r2SCAN gives MgAg2 (I4/mmm) an average Bader volume per Mg atom of 6.2 Å^3 and an average Bader volume per Ag atom of 23.4 Å^3.
r2SCAN gives EuPd(IO3)4 (P1) an average Bader volume per Eu atom of 17.7 Å^3, an average Bader volume per Pd atom of 18.9 Å^3, an average Bader volume per I atom of 16.7 Å^3 and an average Bader volume per O atom of 15.3 Å^3.
r2SCAN gives CoHf3Se6 (R-3) an average Bader volume per Co atom of 12.4 Å^3, an average Bader volume per Hf atom of 13.3 Å^3 and an average Bader volume per Se atom of 28.1 Å^3.
r2SCAN predicts that LaPd3O4 (Pm-3n) has an average Bader volume per La atom of 16.8 Å^3, an average Bader volume per Pd atom of 15.3 Å^3 and an average Bader volume per O atom of 10.2 Å^3.
r2SCAN gives Sr2Pt4InAs3 (P-4m2) an average Bader volume per Sr atom of 18.0 Å^3, an average Bader volume per Pt atom of 23.8 Å^3, an average Bader volume per In atom of 18.4 Å^3 and an average Bader volume per As atom of 19.1 Å^3.
r2SCAN+rVV10 predicts that Rb2LiNbTe4 (Fddd) has an average Bader volume per Rb atom of 31.6 Å^3, an average Bader volume per Li atom of 3.8 Å^3, an average Bader volume per Nb atom of 18.4 Å^3 and an average Bader volume per Te atom of 54.0 Å^3.
r2SCAN+rVV10 predicts that Y6CrBi2 (P-62m) has an average Bader volume per Y atom of 21.5 Å^3, an average Bader volume per Cr atom of 41.5 Å^3 and an average Bader volume per Bi atom of 45.3 Å^3.
r2SCAN gives BaGe5 (Imma) an average Bader volume per Ba atom of 28.0 Å^3 and an average Bader volume per Ge atom of 23.0 Å^3.
r2SCAN predicts that Sc4Mg3Fe (P4/mmm) has an average Bader volume per Sc atom of 16.8 Å^3, an average Bader volume per Mg atom of 25.5 Å^3 and an average Bader volume per Fe atom of 30.3 Å^3.
r2SCAN predicts that Ti5AgGa3 (P63/mcm) has an average Bader volume per Ti atom of 12.4 Å^3, an average Bader volume per Ag atom of 18.8 Å^3 and an average Bader volume per Ga atom of 21.4 Å^3.
r2SCAN+rVV10 predicts that KSb2Se4 (P-1) has an average Bader volume per K atom of 22.5 Å^3, an average Bader volume per Sb atom of 24.6 Å^3 and an average Bader volume per Se atom of 33.1 Å^3.
r2SCAN+rVV10 predicts that Ba3Ge2Bi3 (C2/m) has an average Bader volume per Ba atom of 29.8 Å^3, an average Bader volume per Ge atom of 30.6 Å^3 and an average Bader volume per Bi atom of 43.4 Å^3.
r2SCAN gives TiV2Se4 (C2/m) an average Bader volume per Ti atom of 10.1 Å^3, an average Bader volume per V atom of 11.2 Å^3 and an average Bader volume per Se atom of 26.6 Å^3.
r2SCAN+rVV10 predicts that Nd7S6Cl9 (P2/c) has an average Bader volume per Nd atom of 18.8 Å^3, an average Bader volume per S atom of 29.0 Å^3 and an average Bader volume per Cl atom of 28.3 Å^3.
r2SCAN predicts that Y4C7 (P21/c) has an average Bader volume per Y atom of 14.0 Å^3 and an average Bader volume per C atom of 14.7 Å^3.
r2SCAN gives BaCuPaS4 (P21/m) an average Bader volume per Ba atom of 26.8 Å^3, an average Bader volume per Cu atom of 12.1 Å^3, an average Bader volume per Pa atom of 18.9 Å^3 and an average Bader volume per S atom of 26.2 Å^3.
r2SCAN predicts that Sr2GaNbO6 (I4/m) has an average Bader volume per Sr atom of 15.6 Å^3, an average Bader volume per Ga atom of 6.8 Å^3, an average Bader volume per Nb atom of 8.6 Å^3 and an average Bader volume per O atom of 12.7 Å^3.
r2SCAN+rVV10 predicts that Rb3Y2AcSe6 (C2/m) has an average Bader volume per Rb atom of 28.8 Å^3, an average Bader volume per Y atom of 15.7 Å^3, an average Bader volume per Ac atom of 25.6 Å^3 and an average Bader volume per Se atom of 40.3 Å^3.
r2SCAN predicts that ThPa2Fe (Cmcm) has an average Bader volume per Th atom of 25.3 Å^3, an average Bader volume per Pa atom of 25.4 Å^3 and an average Bader volume per Fe atom of 16.1 Å^3.
r2SCAN predicts that CsBC3ClF9 (P213) has an average Bader volume per Cs atom of 36.6 Å^3, an average Bader volume per B atom of 2.2 Å^3, an average Bader volume per C atom of 4.8 Å^3, an average Bader volume per Cl atom of 31.4 Å^3 and an average Bader volume per F atom of 15.3 Å^3.
r2SCAN gives Sc11Mg9Ag4 (Cmmm) an average Bader volume per Sc atom of 16.4 Å^3, an average Bader volume per Mg atom of 21.0 Å^3 and an average Bader volume per Ag atom of 38.6 Å^3.
r2SCAN predicts that CdZn3S4 (P-43m) has an average Bader volume per Cd atom of 19.6 Å^3, an average Bader volume per Zn atom of 13.4 Å^3 and an average Bader volume per S atom of 26.9 Å^3.
r2SCAN+rVV10 gives CDW phase of 1T-titanium diselenide an average Bader volume per Ti atom of 9.5 Å^3 and an average Bader volume per Se atom of 28.4 Å^3.
r2SCAN predicts that Y2RhPt (P4/mmm) has an average Bader volume per Y atom of 14.4 Å^3, an average Bader volume per Rh atom of 25.8 Å^3 and an average Bader volume per Pt atom of 27.4 Å^3.